Q: What does r²SCAN give for Ga5P2As2Sb (I-4m2)?
A: The average volume per atom is 22.8 Å^3/atom.

Task: estimate the r2SCAN+SOC result for Ba2La4SO7 (R3m) (+4.5% biaxial strain in the (0001) plane).
Answer: computed direct band gap 3.801 eV